Computed values

When Ag3In3Bi2 (space group Pm) (at 1.5 gigapascals) is calculated with DFT-LDA, the density of states within about 0.2 eV of the Fermi level is 0.399 states/eV per atom. We ran GGA-PBE on Li2CdPb (space group Fm-3m) and found that its density of states within about 0.2 eV of the Fermi level is 0.324 states/eV per atom, its mean Fermi velocity is 10.58 10⁵ m/s, its shear modulus (Hill average) is 15.31 GPa, its Young's modulus (Hill average) is 39.42 GPa, its elastic constant C11 is 38.58 GPa and its elastic constant C12 is 26.96 GPa. When InGaNAs (space group R3m) is calculated with WC, the density of states within about 0.2 eV of the Fermi level is 0.101 states/eV per atom. We ran GGA-PBE on SrTaP2Br (space group Ima2) (in the unit cell of SrTaP2Cl) and found that its density of states within about 0.2 eV of the Fermi level is 0.199 states/eV per atom. We ran GGA-PBEsol on ordered Si0.5Sn0.5 (space group Pm-3m) (remark: doubtful) and found that its density of states within about 0.2 eV of the Fermi level is 0.528 states/eV per atom. When Li4SnSiP4 (space group Amm2) (at 12 gigapascals) is calculated with GGA-PBEsol, the density of states within about 0.2 eV of the Fermi level is 0.177 states/eV per atom. When copper gallium selenide (space group Pmn21) (+2% equibiaxial strain in (100)) is calculated with GGA-PBEsol, the density of states within about 0.2 eV of the Fermi level is 0.060 states/eV per atom, the energy relative to the unstrained cell is 5.583 meV/atom and the mean in-plane stress, positive in tension is 1.924 GPa. We ran r²SCAN on ruthenium diboride (space group Pmmn) (-1% axial strain in the [001] direction) and found that its density of states within about 0.2 eV of the Fermi level is 0.192 states/eV per atom, its energy relative to the unstrained cell is 1.858 meV/atom and its uniaxial stress, positive in tension is -6.838 GPa. When CsCl-type ThBi is calculated with r²SCAN, the density of states within about 0.2 eV of the Fermi level is 1.003 states/eV per atom and the mean Fermi velocity is 4.026 10⁵ m/s. When LiIrIn2 (space group Fm-3m) is calculated with vdW-DF, the density of states within about 0.2 eV of the Fermi level is 0.430 states/eV per atom, the mean Fermi velocity is 8.043 10⁵ m/s, the shear modulus (Hill average) is 30.73 GPa, the Young's modulus (Hill average) is 82.65 GPa, the elastic constant C11 is 105.3 GPa and the elastic constant C12 is 80.51 GPa. When HfZn3 (space group I4/mmm) is calculated with WC, the density of states within about 0.2 eV of the Fermi level is 0.324 states/eV per atom. We ran r²SCAN on TiWSi4 (space group Amm2) (-1.2% biaxial strain in the (001) plane) and found that its density of states within about 0.2 eV of the Fermi level is 0.555 states/eV per atom, its energy relative to the unstrained cell is 3.235 meV/atom and its mean in-plane stress, positive in tension is -2.830 GPa. We ran BLYP on MgZn3B (space group P6/mmm) (at 6 gigapascals) and found that its density of states within about 0.2 eV of the Fermi level is 0.304 states/eV per atom. We ran SCAN on NbMo3N4 (space group P2/m) (in the unit cell of HfMo3N4) and found that its density of states within about 0.2 eV of the Fermi level is 0.468 states/eV per atom. We ran GGA-PBE on Sn2CSi (space group P3m1) and found that its density of states within about 0.2 eV of the Fermi level is 0.169 states/eV per atom and its mean Fermi velocity is 3.426 10⁵ m/s. When CoNiGeSi (space group Pmc21) (strained +5.4% in shear between [001] and [100]) is calculated with DFT-LDA, the density of states within about 0.2 eV of the Fermi level is 0.351 states/eV per atom, the energy relative to the unstrained cell is 16.65 meV/atom and the shear stress is 8.200 GPa.